Formula  Space group  System  Theory  Remark  Formation energy [eV]
Mg2Pb3S4Se  C2/m  neutral Pb vacancy (next to 3 S and 3 Se), 30-atom cell, from the pure elements  MACE-MPA-0+D3(BJ) (machine-learned potential)  -  1.65
rhombohedral F6 Ra1 W1  R-3m  neutral F self-interstitial, 24-atom cell, from the pure elements  GGA-PBEsol  doubtful: it relaxed to a cell whose proportions differ from the given one's by over 8%  -3.99
hexagonal ordered Ta₀.₆Nb₀.₄N  P-6m2  neutral Ta antisite on the Nb site, 40-atom cell, from the pure elements  r²SCAN+SOC  -  0.00
monoclinic Ag7 Cu2  C2/m  neutral Cu antisite on the Ag site (site 2 of 4), 36-atom cell, Cu-rich  GGA-PBEsol  -  0.42
In3Ga3PSb5  Pmm2  neutral In vacancy (next to 4 Sb), 24-atom cell, from the pure elements  r²SCAN  doubtful  2.50
monoclinic Cd1 Pb2 Se1 Te2  C2/m  neutral Pb vacancy (next to 1 Se and 5 Te), 36-atom cell, from the pure elements  PET-OMat-S (machine-learned potential)  -  1.47
hexagonal C2 Cr1 Ti1  P6₃/mmc  neutral C vacancy, 32-atom cell, from the pure elements  PET-OMat-S (machine-learned potential)  -  0.36
tetragonal Rh6 Sn1 W1  P4/mmm  neutral Rh vacancy (next to 8 Rh and 4 Sn), 32-atom cell, from the pure elements  r²SCAN  -  1.28
rhombohedral Ga1 Mg2  R32  neutral Mg vacancy (next to 4 Ga and 8 Mg), 24-atom cell, Ga-rich  PET-OMAD-S (machine-learned potential)  -  0.55
tetragonal Al5 Cu1 Ta2  P4/mmm  neutral Al vacancy (next to 8 Al and 4 Ta), 32-atom cell, from the pure elements  PET-OMat-S (machine-learned potential)  -  2.69
K2TiWN4  I-4  neutral Cu interstitial, 40-atom cell, from the pure elements  r²SCAN+D3(BJ)-ATM  doubtful: it includes the strain energy of another functional's geometry  2.69
NbWTe4  P-3m1  neutral Te vacancy (site 4 of 4), 48-atom cell, from the pure elements  HSE  doubtful: it includes the strain energy of another functional's geometry  1.55
rhombohedral La3 Pt2  R-3  neutral Pt antisite on the La site (14-fold site), 30-atom cell, La-rich  optB88-vdW  doubtful: it includes the strain energy of another functional's geometry  1.43
tetragonal Mo2 Si1  I4/mcm  neutral Mo vacancy, 24-atom cell, Si-rich  HSE  doubtful: it includes the strain energy of another functional's geometry  1.73
HfZrSe2Te2  P-3m1  neutral Te-on-Se antisite (next to 3 Hf), 48-atom cell, from the pure elements  r²SCAN+D3(BJ)  -  0.86
triclinic ordered In₀.₁Al₀.₉Sb  P1  neutral Sb vacancy (site 3 of 10), 40-atom cell, from the pure elements  GGA-PBEsol  -  3.02